Computed values

Sc2W2C3 in C2/m, monoclinic, (001) surface, d_slab = 15.5 Å
functional: hybrid DFT (HSE06)
average DOS within approximately ±0.2 eV of the Fermi level: 0.331 states/eV per atom

Ca8Pt5Au in I-4, tetragonal
functional: DFT (r2SCAN)
lattice parameter along the a axis: 8.780 angstrom
c-axis length: 8.762 angstrom

Sn4S4Se3Te in Cm, In substituting for Sn (site 3 of 3), 1 in 8
functional: PET-OMat-S+D3(BJ) (machine-learned potential)
energy of substitution: 0.16 eV

ZrPt6Al in P4/mmm, tetragonal, neutral platinum-on-zirconium antisite, relative to the pure elements, supercell of 32 atoms
functional: PET-MAD-S 1.6 (machine-learned potential)
E_f: 4.56 eV

Rb5TlCl2Br4 in Cm, monoclinic
functional: MS1
remark: doubtful: it includes the strain energy of another functional's geometry
energy of mixing ΔE_mix (reference states: Tl3ClBr2 and Rb3ClBr2, both in space group P-3m1): 1.298 meV per atom

InGa2Al5N8 in P3m1, neutral N vacancy (site 7 of 8), 64-atom cell
functional: SCAN0
computed largest eigenvalue gap in the neighborhood of the Fermi level: 1.532 eV
net spin magnetization integrated over the cell: 1 μB
maximum atom-resolved spin moment: 0.070 μB

Ba2Bi2S5 in C2/m, monoclinic
functional: HISS+SOC
remark: doubtful: the k-points may have missed a band edge, or a crossing of bands
computed min. direct gap: 1.505 eV

CeIr2Sn2 in Cmme, La substituting for Ce, 1 in 6
functional: DFT (r2SCAN)
remark: doubtful: the cells may be in different spin or electronic states, so their differences needn't come from the stated change
average DOS within approximately ±0.4 eV of the Fermi level: 0.666 states/eV per atom
spin polarisation near the Fermi level: 25.75 %
net spin magnetization integrated over the cell: 4.898 μB
maximum atom-resolved spin moment: 0.925 μB

ordered Si0.5Ge0.1Sn0.4 in C2, monoclinic, lead substitutional on silicon (site 5 of 5), site fraction 1/15
functional: DFT (r2SCAN)
energy of substitution: 0.36 eV

Nb5W in Cmmm, orthorhombic, neutral missing niobium atom (next to 8 Nb), 24-atom host supercell, W-rich regime
functional: DFT (PBEsol)
E_f: 2.98 eV

Pd5PtPb14 in I4mm, tetragonal
functional: DFT (r2SCAN)
average DOS within approximately ±0.4 eV of the Fermi level: 0.482 states/eV per atom

K2H2SSe in P-1, triclinic
functional: DFT (r2SCAN)
energy at which optical absorption first reaches 10 per micrometre: 4.553 eV
reflectance at 589 nm: 8.402 %
optical constant n at 589 nm: 1.816
Im(ñ) at 589 nm: 0.000
optical constant n at 193 nm: 1.813
Im(ñ) at 193 nm: 0.470

HfZrTi2N4 in P4/mmm, Mo substituting for Ti, 1 in 8
functional: DFT (PBEsol)
average DOS within approximately ±0.4 eV of the Fermi level: 0.443 states/eV per atom

ScAsSe in I4/mmm, tetragonal, neutral missing scandium atom, relative to the pure elements, supercell of 30 atoms
functional: DFT (r2SCAN)
remark: doubtful
E_f: 5.61 eV

InAl3As2Sb2 in Cmm2
functional: DFT (r2SCAN)
lattice parameter along the a axis: 8.496 angstrom
length of lattice vector b: 8.537 angstrom
c-axis length: 6.030 angstrom

Ca2Ag5Zn5 in Pmmm, orthorhombic, strontium substitutional on calcium (next to 10 Ag and 8 Zn), site fraction 1/4
functional: r2SCAN+rVV10
average DOS within approximately ±0.4 eV of the Fermi level: 0.408 states/eV per atom